Relaxed structures from a DFT study of Zr on Si's site at the 90° Shockley partial in Si (Fd-3m)

They can include metastable forms and reference structures, such as a clean host or a free molecule. Learned potentials proposed many of the starting structures, and made any amorphous part.

The defect in the dipole's cell (Si575Zr, charge -1, net moment 1 μB), relaxed in r2SCAN:
576
Lattice="18.8602 -18.9094 0.0129 21.0645 18.9094 -0.0214 0 0 15.3992" pbc="T T T"
Si 19.634 -16.151 0.015
Si 21.822 -15.348 0.018
Si 15.052 -13.02 0.008
Si 21.736 -12.99 0.013
Si 17.276 -12.216 0.014
Si 23.921 -12.16 0.012
Si 10.544 -9.873 0.016
Si 17.258 -9.848 0.012
Si 23.903 -9.817 0.009
Si 19.485 -9.059 0.012
Si 19.524 -6.698 0.013
Si 26.141 -6.692 0.003
Si 8.261 -5.882 0.009
Si 15.073 -5.901 0.006
Si 21.753 -5.904 0.011
Si 28.355 -5.927 0.024
Si 28.418 -3.583 0.044
Si 15.174 -3.535 0.006
Si 21.866 -3.546 0.013
Si 3.68 -2.754 0.017
Si 17.45 -2.762 0.008
Si 24.099 -2.75 0.006
Si 17.746 -0.413 0.016
Si 24.379 -0.398 0.007
Si 1.082 0.396 0.025
Si 19.985 0.393 0.002
Si 20.261 2.743 0.01
Si 26.98 2.703 -0.003
Si 33.968 2.654 -0.004
Si 7.337 2.791 0.001
Si 13.743 2.89 0.017
Si 22.508 3.542 0.013
Si 29.289 3.459 0.035
Si 36.182 3.518 -0.006
Si 15.954 3.597 0.008
Si 29.335 5.847 0.036
Si 16.017 5.932 0.007
Si 22.616 5.902 0.007
Si 31.595 6.632 0
Si 18.227 6.703 0.003
Si 24.859 6.683 0.012
Si 18.251 9.048 0.001
Si 24.891 9.05 0.004
Si 13.852 9.819 0.018
Si 20.457 9.847 -0.003
Si 27.125 9.837 0.011
Si 13.831 12.151 0.042
Si 20.424 12.202 -0.009
Si 27.102 12.211 -0.002
Si 22.631 12.997 -0.008
Si 22.537 15.355 -0.012
Si 18.107 16.136 -0.019
Si 30.608 -2.77 0.08
Si 3.347 -0.395 0.079
Si 7.629 0.428 0.071
Si 13.349 0.608 0.265
Si 31.314 -0.608 0.918
Si 11.135 0.614 1.257
Si 11.724 -3.426 1.806
Si 33.489 -0.64 1.773
Si 10.576 2.865 1.76
Si 16.307 -16.155 1.929
Si 18.51 -15.351 1.938
Si 18.416 -12.994 1.935
Si 25.023 -12.958 1.922
Si 13.888 -12.267 1.934
Si 20.624 -12.201 1.936
Si 13.89 -9.872 1.928
Si 20.598 -9.845 1.933
Si 27.191 -9.816 1.906
Si 16.131 -9.069 1.939
Si 29.41 -9.094 1.925
Si 9.429 -9.04 1.942
Si 22.806 -9.043 1.935
Si 29.412 -6.774 1.932
Si 16.17 -6.692 1.942
Si 22.841 -6.693 1.935
Si 9.437 -6.636 1.929
Si 18.418 -5.913 1.94
Si 25.056 -5.908 1.928
Si 11.69 -5.825 1.869
Si 25.149 -3.556 1.933
Si 4.835 -3.529 1.945
Si 18.526 -3.549 1.944
Si 33.792 -2.944 1.935
Si 20.777 -2.756 1.937
Si 14.063 -2.705 1.91
Si 21.02 -0.401 1.943
Si 27.601 -0.425 1.915
Si 23.272 0.398 1.918
Si 37.692 0.394 1.883
Si 16.968 2.745 1.936
Si 23.605 2.745 1.937
Si 4.072 2.763 1.932
Si 32.718 3.361 1.921
Si 19.193 3.539 1.937
Si 25.895 3.506 1.939
Si 6.223 3.609 1.905
Si 12.711 3.726 1.921
Si 32.712 5.783 1.919
Si 19.299 5.894 1.929
Si 25.976 5.881 1.935
Si 12.734 6.033 1.928
Si 14.951 6.729 1.931
Si 21.521 6.696 1.93
Si 8.342 6.77 1.861
Si 28.259 9.047 1.941
Si 14.957 9.056 1.936
Si 21.557 9.056 1.925
Si 17.158 9.836 1.925
Si 23.78 9.85 1.925
Si 17.124 12.177 1.919
Si 23.756 12.215 1.921
Si 19.312 12.987 1.916
Si 25.979 13.015 1.923
Si 19.216 15.338 1.905
Si 21.399 16.145 1.91
Si 21.07 18.503 1.911
Si 31.597 -5.984 1.992
Si 31.581 -3.642 2.029
Si 27.365 -2.783 1.959
Si 7.06 -2.704 1.955
Si 14.532 -0.377 2.011
Si 4.477 0.417 1.999
Si 16.752 0.392 1.964
Si 30.365 2.631 2.012
Si 28.234 6.655 1.966
Si 6.79 -0.338 2.107
Si 29.804 0.319 2.381
Si 11.236 -0.343 3.465
Si 34.359 0.348 3.729
Si 9.465 3.683 3.695
Si 26.091 -9.069 3.839
Si 12.776 -9.036 3.845
Si 12.795 -6.635 3.825
Si 10.663 -2.649 3.755
Si 24.299 -0.403 3.85
Si 36.632 -0.416 3.801
Si 1.091 0.404 3.839
Si 26.524 0.363 3.82
Si 33.991 2.703 3.823
Si 13.684 2.778 3.828
Si 36.211 3.531 3.831
Si 9.449 6.007 3.763
Si 18.243 9.027 3.845
Si 24.906 9.07 3.849
Si 20.447 9.836 3.848
Si 20.417 12.193 3.841
Si 27.144 12.265 3.846
Si 22.622 12.989 3.842
Si 22.523 15.346 3.835
Si 18.125 16.138 3.836
Si 19.637 -16.147 3.865
Si 21.824 -15.344 3.868
Si 15.064 -13.013 3.855
Si 21.73 -12.993 3.861
Si 17.287 -12.216 3.86
Si 23.923 -12.195 3.857
Si 10.547 -9.874 3.86
Si 17.264 -9.851 3.859
Si 23.891 -9.852 3.856
Si 19.489 -9.063 3.859
Si 19.527 -6.703 3.859
Si 26.098 -6.741 3.852
Si 28.313 -6.037 3.851
Si 15.058 -5.875 3.865
Si 21.751 -5.906 3.859
Si 8.324 -5.8 3.863
Si 28.336 -3.729 3.864
Si 21.858 -3.551 3.859
Si 34.845 -3.646 3.884
Si 15.133 -3.498 3.872
Si 8.313 -3.385 3.854
Si 3.656 -2.759 3.859
Si 24.084 -2.759 3.856
Si 17.427 -2.749 3.872
Si 3.327 -0.401 3.865
Si 17.714 -0.399 3.934
Si 13.434 0.421 3.905
Si 19.976 0.394 3.896
Si 20.265 2.744 3.863
Si 26.981 2.699 3.887
Si 7.291 2.893 3.857
Si 15.903 3.54 3.856
Si 22.512 3.545 3.858
Si 29.349 5.828 3.907
Si 15.997 5.889 3.851
Si 22.622 5.908 3.854
Si 31.605 6.63 3.85
Si 18.21 6.678 3.852
Si 24.866 6.695 3.853
Si 11.643 6.769 3.85
Si 11.642 9.088 3.854
Si 13.859 9.814 3.861
Si 27.144 9.877 3.855
Si 13.846 12.14 3.877
Si 16.035 12.929 3.862
Si 30.47 -2.86 3.987
Si 29.316 3.428 3.96
Si 7.7 0.603 4.124
Si 29.87 -0.628 4.564
Si 9.905 0.606 5.124
Si 27.683 -0.614 5.589
Si 10.442 2.85 5.628
Si 11.715 -3.436 5.74
Si 33.458 -0.44 5.706
Si 37.725 0.397 5.726
Si 8.354 6.746 5.714
Si 16.297 -16.157 5.787
Si 18.504 -15.358 5.792
Si 18.41 -12.999 5.79
Si 25.02 -12.945 5.796
Si 13.94 -12.21 5.782
Si 20.619 -12.21 5.789
Si 20.588 -9.854 5.788
Si 13.916 -9.833 5.77
Si 27.196 -9.83 5.759
Si 16.152 -9.051 5.782
Si 22.796 -9.062 5.782
Si 29.402 -9.069 5.79
Si 9.429 -9.046 5.786
Si 16.186 -6.684 5.78
Si 22.821 -6.716 5.786
Si 29.404 -6.748 5.795
Si 9.436 -6.645 5.784
Si 31.613 -6.017 5.814
Si 18.432 -5.909 5.785
Si 25.032 -5.945 5.779
Si 11.684 -5.833 5.763
Si 31.59 -3.695 5.843
Si 18.541 -3.55 5.786
Si 25.094 -3.611 5.787
Si 4.816 -3.539 5.777
Si 27.302 -2.903 5.775
Si 20.792 -2.754 5.788
Si 33.718 -2.809 5.767
Si 7.028 -2.704 5.77
Si 14.024 -2.699 5.822
Si 21.066 -0.403 5.803
Si 4.308 0.408 5.823
Si 23.303 0.403 5.794
Si 16.952 2.742 5.788
Si 4.071 2.772 5.783
Si 23.596 2.754 5.788
Si 19.185 3.533 5.784
Si 25.869 3.53 5.787
Si 32.861 3.505 5.781
Si 6.229 3.629 5.801
Si 12.656 3.579 5.755
Si 12.702 5.924 5.761
Si 19.294 5.891 5.779
Si 25.968 5.898 5.782
Si 32.783 5.879 5.771
Si 14.92 6.676 5.772
Si 21.518 6.69 5.778
Si 28.222 6.676 5.797
Si 14.947 9.01 5.772
Si 21.553 9.05 5.773
Si 28.254 9.061 5.78
Si 17.153 9.798 5.773
Si 23.776 9.843 5.772
Si 17.136 12.136 5.769
Si 23.749 12.207 5.767
Si 19.315 12.981 5.766
Si 25.967 13.01 5.765
Si 19.232 15.339 5.76
Si 21.415 16.147 5.765
Si 21.119 18.511 5.754
Si 6.52 -0.371 5.883
Si 16.59 0.4 5.86
Si 30.635 2.684 5.863
Si 14.267 -0.338 5.954
Si 31.277 0.377 6.088
Si 9.812 -0.373 7.31
Si 10.412 -2.68 7.596
Si 26.759 0.338 7.595
Si 34.508 0.353 7.629
Si 9.461 3.673 7.588
Si 9.439 5.996 7.641
Si 19.632 -16.151 7.722
Si 21.821 -15.349 7.721
Si 15.067 -13.003 7.714
Si 21.734 -12.992 7.715
Si 17.288 -12.207 7.717
Si 23.92 -12.162 7.713
Si 10.55 -9.864 7.713
Si 17.263 -9.841 7.714
Si 23.9 -9.82 7.71
Si 12.787 -9.054 7.697
Si 19.49 -9.054 7.714
Si 26.108 -9.039 7.686
Si 12.819 -6.668 7.675
Si 19.527 -6.694 7.716
Si 26.135 -6.699 7.702
Si 8.261 -5.879 7.707
Si 15.076 -5.898 7.708
Si 21.755 -5.902 7.714
Si 28.349 -5.939 7.719
Si 28.399 -3.595 7.725
Si 34.83 -3.645 7.664
Si 8.187 -3.506 7.697
Si 15.177 -3.532 7.708
Si 21.865 -3.542 7.719
Si 3.681 -2.752 7.721
Si 17.454 -2.76 7.713
Si 24.1 -2.75 7.713
Si 17.754 -0.411 7.725
Si 24.448 -0.405 7.667
Si 36.723 -0.415 7.668
Si 1.079 0.397 7.745
Si 19.999 0.391 7.718
Si 20.26 2.743 7.711
Si 27.018 2.701 7.674
Si 34.008 2.694 7.713
Si 7.335 2.791 7.701
Si 13.741 2.889 7.718
Si 29.328 3.447 7.718
Si 22.506 3.542 7.712
Si 36.217 3.539 7.705
Si 15.951 3.598 7.708
Si 29.355 5.844 7.703
Si 16.015 5.933 7.705
Si 22.614 5.902 7.705
Si 31.608 6.644 7.695
Si 11.643 6.737 7.681
Si 18.227 6.7 7.704
Si 24.855 6.685 7.706
Si 18.252 9.043 7.703
Si 11.644 9.06 7.688
Si 24.889 9.053 7.7
Si 13.864 9.782 7.696
Si 20.456 9.848 7.698
Si 27.119 9.854 7.698
Si 13.855 12.101 7.702
Si 20.425 12.203 7.695
Si 27.099 12.223 7.692
Si 16.034 12.927 7.676
Si 22.632 12.998 7.695
Si 22.539 15.357 7.694
Si 18.12 16.13 7.677
Si 30.619 -2.883 7.802
Si 3.345 -0.394 7.789
Si 7.626 0.428 7.771
Si 13.347 0.608 7.967
Si 31.179 -0.627 8.214
Si 11.133 0.614 8.957
Si 33.313 -0.625 9.386
Si 11.724 -3.424 9.506
Si 10.575 2.865 9.46
Si 16.305 -16.158 9.649
Si 18.508 -15.352 9.648
Si 18.415 -12.994 9.641
Si 25.022 -12.96 9.624
Si 13.892 -12.26 9.638
Si 20.624 -12.2 9.639
Si 13.894 -9.866 9.63
Si 20.6 -9.843 9.636
Si 27.187 -9.822 9.608
Si 16.134 -9.065 9.641
Si 29.402 -9.097 9.627
Si 9.431 -9.035 9.638
Si 22.809 -9.04 9.637
Si 29.404 -6.777 9.634
Si 16.174 -6.688 9.644
Si 22.847 -6.689 9.637
Si 9.438 -6.632 9.627
Si 18.423 -5.909 9.642
Si 25.064 -5.902 9.63
Si 11.691 -5.822 9.568
Si 4.835 -3.53 9.648
Si 18.534 -3.545 9.649
Si 25.165 -3.548 9.637
Si 33.772 -2.916 9.603
Si 20.789 -2.751 9.644
Si 14.063 -2.703 9.611
Si 21.078 -0.401 9.642
Si 27.639 -0.424 9.627
Si 23.362 0.389 9.616
Si 37.674 0.388 9.639
Si 23.619 2.743 9.624
Si 4.071 2.761 9.636
Si 16.967 2.75 9.638
Si 32.727 3.379 9.629
Si 19.193 3.54 9.638
Si 25.903 3.5 9.618
Si 6.222 3.608 9.606
Si 12.709 3.726 9.622
Si 32.717 5.796 9.619
Si 19.298 5.894 9.63
Si 25.981 5.88 9.619
Si 12.734 6.033 9.629
Si 14.951 6.728 9.631
Si 21.52 6.696 9.63
Si 28.229 6.682 9.62
Si 8.339 6.765 9.563
Si 14.958 9.053 9.636
Si 21.556 9.056 9.626
Si 28.255 9.065 9.615
Si 17.157 9.835 9.623
Si 23.779 9.85 9.625
Si 17.122 12.176 9.618
Si 23.756 12.214 9.622
Si 19.31 12.986 9.618
Si 25.979 13.014 9.624
Si 19.211 15.338 9.612
Si 21.395 16.144 9.615
Si 21.059 18.501 9.636
Si 31.627 -6.11 9.656
Si 31.644 -3.817 9.661
Si 27.387 -2.778 9.656
Si 7.059 -2.704 9.656
Si 14.532 -0.376 9.712
Si 4.479 0.416 9.705
Si 16.75 0.396 9.666
Si 30.377 2.668 9.693
Si 6.792 -0.338 9.808
Si 29.853 0.347 9.797
Si 11.235 -0.343 11.165
Si 9.466 3.682 11.396
Si 26.102 -9.05 11.54
Si 12.776 -9.031 11.545
Si 12.796 -6.632 11.524
Si 10.662 -2.65 11.454
Si 36.508 -0.428 11.51
Si 34.148 0.265 11.477
Si 1.094 0.403 11.549
Si 33.94 2.653 11.541
Si 13.684 2.779 11.528
Si 36.17 3.503 11.54
Si 22.627 5.905 11.55
Si 9.449 6.006 11.464
Si 31.6 6.638 11.547
Si 24.872 6.689 11.545
Si 18.24 9.03 11.546
Si 24.909 9.065 11.544
Si 20.446 9.836 11.549
Si 20.414 12.192 11.544
Si 27.146 12.258 11.545
Si 16.025 12.938 11.549
Si 22.62 12.986 11.544
Si 22.518 15.343 11.538
Si 18.104 16.142 11.534
Si 19.639 -16.147 11.57
Si 21.826 -15.341 11.571
Si 15.046 -13.033 11.56
Si 21.734 -12.989 11.563
Si 17.273 -12.226 11.563
Si 23.927 -12.187 11.558
Si 10.548 -9.869 11.559
Si 17.261 -9.857 11.56
Si 23.901 -9.84 11.557
Si 19.488 -9.063 11.56
Si 19.533 -6.701 11.561
Si 26.123 -6.715 11.554
Si 28.337 -5.981 11.557
Si 15.059 -5.872 11.565
Si 21.761 -5.899 11.562
Si 8.324 -5.802 11.563
Si 28.398 -3.653 11.571
Si 34.823 -3.635 11.565
Si 15.134 -3.496 11.572
Si 21.88 -3.542 11.563
Si 8.313 -3.388 11.554
Si 30.62 -2.981 11.571
Si 3.654 -2.763 11.562
Si 17.429 -2.747 11.571
Si 24.115 -2.744 11.565
Si 3.328 -0.404 11.57
Si 17.727 -0.397 11.627
Si 24.399 -0.392 11.571
Si 13.432 0.422 11.603
Si 19.998 0.392 11.583
Si 26.659 0.367 11.596
Si 20.273 2.744 11.559
Si 26.977 2.723 11.575
Si 7.292 2.892 11.557
Si 15.902 3.547 11.558
Si 22.522 3.541 11.551
Si 29.261 3.532 11.586
Si 15.994 5.898 11.557
Si 29.325 5.895 11.558
Si 18.209 6.681 11.552
Si 11.642 6.769 11.55
Si 11.64 9.088 11.556
Si 13.861 9.802 11.569
Si 27.148 9.867 11.55
Si 13.847 12.121 11.593
Si 30.613 -0.684 11.732
Si 7.705 0.603 11.824
Si 9.907 0.606 12.825
Si 10.444 2.85 13.328
Si 11.714 -3.437 13.44
Si 33.084 -0.534 13.445
Si 37.681 0.382 13.404
Si 8.354 6.748 13.413
Si 21.092 18.508 13.445
Si 16.282 -16.169 13.483
Si 18.492 -15.363 13.491
Si 18.407 -13.003 13.489
Si 25.021 -12.944 13.496
Si 13.92 -12.219 13.481
Si 20.617 -12.207 13.489
Si 13.91 -9.84 13.469
Si 20.594 -9.85 13.487
Si 27.195 -9.829 13.459
Si 16.146 -9.055 13.482
Si 29.398 -9.065 13.488
Si 9.429 -9.049 13.488
Si 22.804 -9.049 13.481
Si 16.185 -6.687 13.479
Si 22.841 -6.699 13.486
Si 29.399 -6.743 13.497
Si 9.435 -6.647 13.484
Si 31.603 -6.016 13.529
Si 18.43 -5.91 13.483
Si 25.055 -5.913 13.48
Si 11.683 -5.834 13.463
Si 18.543 -3.551 13.482
Si 25.16 -3.571 13.486
Si 4.819 -3.547 13.478
Si 20.795 -2.753 13.484
Si 27.377 -2.814 13.497
Si 33.727 -2.817 13.469
Si 7.029 -2.707 13.469
Si 14.023 -2.699 13.52
Si 27.823 -0.519 13.452
Si 21.076 -0.403 13.494
Si 4.317 0.408 13.52
Si 16.592 0.401 13.55
Si 23.316 0.401 13.485
Si 16.955 2.743 13.486
Si 4.075 2.773 13.482
Si 23.598 2.753 13.486
Si 30.497 2.851 13.467
Si 19.19 3.534 13.48
Si 25.866 3.535 13.488
Si 32.799 3.479 13.48
Si 6.232 3.63 13.5
Si 12.657 3.58 13.455
Si 12.703 5.925 13.461
Si 19.296 5.892 13.477
Si 25.966 5.9 13.482
Si 32.763 5.859 13.473
Si 14.917 6.687 13.482
Si 21.523 6.687 13.475
Si 28.222 6.671 13.5
Si 14.94 9.025 13.493
Si 21.556 9.048 13.472
Si 28.254 9.055 13.484
Si 17.148 9.806 13.471
Si 23.78 9.837 13.471
Si 17.125 12.145 13.463
Si 23.751 12.201 13.466
Si 19.306 12.984 13.466
Si 25.971 12.999 13.467
Si 19.214 15.341 13.459
Si 21.401 16.146 13.463
Si 31.607 -3.698 13.555
Si 6.526 -0.373 13.582
Si 14.268 -0.338 13.649
Zr 30.405 0.28 14.048
Si 9.814 -0.374 15.01
Si 34.406 0.302 15.242
Si 10.412 -2.682 15.296
Si 36.661 -0.414 15.337
Si 26.655 0.346 15.326
Si 9.462 3.675 15.287
Si 9.441 5.998 15.34
Si 12.781 -9.059 15.396
Si 26.111 -9.033 15.385
Si 12.816 -6.672 15.375
Si 34.823 -3.656 15.37
Si 8.188 -3.509 15.397
Si 11.645 6.74 15.38
Si 11.644 9.062 15.385
Si 16.028 12.924 15.38
